{"compound": "SnCs2Sb", "space_group": "Pmc21", "method": "r²SCAN+rVV10", "electron occupation of the 5s subshell per antimony atom": 1.7, "Sb 5s-band center vs. VBM (occupied states) [eV]": -9.03, "electron occupation of the 5p subshell per antimony atom": 4.1, "Sb 5p-band center vs. VBM (occupied states) [eV]": -2.10}
{"compound": "TiPaRbO5", "space_group": "C2/c", "method": "r2SCAN", "electron occupation of the 4p subshell per rubidium atom": 6.0, "Rb 4p-band center vs. VBM (occupied states) [eV]": -8.33, "electron occupation of the 6d subshell per protactinium atom": 1.6, "Pa 6d-band center vs. VBM (occupied states) [eV]": -2.76, "electron occupation of the 5f subshell per protactinium atom": 1.5, "Pa 5f-band center vs. VBM (occupied states) [eV]": -1.62}
{"compound": "alpha-Y2NCl3", "method": "r2SCAN", "electron occupation of the 4d subshell per yttrium atom": 1.5, "Y 4d-band center vs. VBM (occupied states) [eV]": -2.17, "electron occupation of the 2p subshell per nitrogen atom": 4.1, "N 2p-band center vs. VBM (occupied states) [eV]": -0.55, "electron occupation of the 3p subshell per chlorine atom": 5.5, "Cl 3p-band center vs. VBM (occupied states) [eV]": -2.78}
{"compound": "Cs2TlCrF6", "space_group": "Fm-3m", "method": "r²SCAN+U", "electron occupation of the 3d subshell per chromium atom": 3.9, "Cr 3d-band center vs. VBM (occupied states) [eV]": -1.84, "electron occupation of the 2p subshell per fluorine atom": 5.7, "F 2p-band center vs. VBM (occupied states) [eV]": -3.32}
{"compound": "BaBeBr4", "space_group": "Pnna", "method": "r²SCAN+rVV10", "electron occupation of the 5p subshell per barium atom": 6.0, "Ba 5p-band center vs. VBM (occupied states) [eV]": -11.38, "electron occupation of the 4p subshell per bromine atom": 5.5, "Br 4p-band center vs. VBM (occupied states) [eV]": -1.46}
{"compound": "BiSnCa4H", "space_group": "Cmcm", "method": "r²SCAN+rVV10", "electron occupation of the 6p subshell per bismuth atom": 4.9, "Bi 6p-band center vs. VBM (occupied states) [eV]": -1.96, "electron occupation of the 1s subshell per hydrogen atom": 1.6, "H 1s-band center vs. VBM (occupied states) [eV]": -4.99}
{"compound": "PbNa3Cs3Br8", "space_group": "R-3m", "method": "r²SCAN+rVV10", "electron occupation of the 5p subshell per cesium atom": 6.0, "Cs 5p-band center vs. VBM (occupied states) [eV]": -7.26, "electron occupation of the 6s subshell per lead atom": 2.0, "Pb 6s-band center vs. VBM (occupied states) [eV]": -6.22, "electron occupation of the 6p subshell per lead atom": 1.4, "electron occupation of the 4p subshell per bromine atom": 5.7}
{"compound": "RhBiCaO6", "space_group": "P-31c", "method": "r2SCAN", "electron occupation of the 6s subshell per bismuth atom": 1.1, "DOS-weighted average of E − EF over occupied Bi 6s states [eV]": -9.13, "electron occupation of the 6p subshell per bismuth atom": 1.1, "DOS-weighted average of E − EF over occupied Bi 6p states [eV]": -4.58, "electron occupation of the 4d subshell per rhodium atom": 6.6, "DOS-weighted average of E − EF over occupied Rh 4d states [eV]": -4.30}
{"compound": "LiGd2IrO6", "space_group": "P21/c", "method": "r2SCAN", "electron occupation of the 5d subshell per gadolinium atom": 1.2, "DOS-weighted average of E − EF over occupied Gd 5d states [eV]": -4.20, "electron occupation of the 4f subshell per gadolinium atom": 7.1, "DOS-weighted average of E − EF over occupied Gd 4f states [eV]": -3.75, "electron occupation of the 5d subshell per iridium atom": 6.4, "DOS-weighted average of E − EF over occupied Ir 5d states [eV]": -4.71}
{"compound": "MnSc4Ge8", "space_group": "Pmm2", "method": "r2SCAN", "electron occupation of the 3d subshell per scandium atom": 1.9, "DOS-weighted average of E − EF over occupied Sc 3d states [eV]": -2.06, "electron occupation of the 3d subshell per manganese atom": 5.8, "DOS-weighted average of E − EF over occupied Mn 3d states [eV]": -2.77, "electron occupation of the 4s subshell per germanium atom": 1.4, "DOS-weighted average of E − EF over occupied Ge 4s states [eV]": -8.61}
{"compound": "GaIn4Zn3Sr2", "space_group": "P-4m2", "method": "r2SCAN", "electron occupation of the 3d subshell per zinc atom": 10, "DOS-weighted average of E − EF over occupied Zn 3d states [eV]": -7.52, "electron occupation of the 5s subshell per indium atom": 1.4, "DOS-weighted average of E − EF over occupied In 5s states [eV]": -5.66, "electron occupation of the 5p subshell per indium atom": 2.8, "DOS-weighted average of E − EF over occupied In 5p states [eV]": -2.55}
{"compound": "SnGaAg4", "space_group": "Imma", "method": "r2SCAN", "electron occupation of the 4d subshell per silver atom": 9.8, "DOS-weighted average of E − EF over occupied Ag 4d states [eV]": -5.15, "electron occupation of the 4s subshell per gallium atom": 1.5, "DOS-weighted average of E − EF over occupied Ga 4s states [eV]": -6.36, "electron occupation of the 4p subshell per gallium atom": 2.5, "DOS-weighted average of E − EF over occupied Ga 4p states [eV]": -3.26}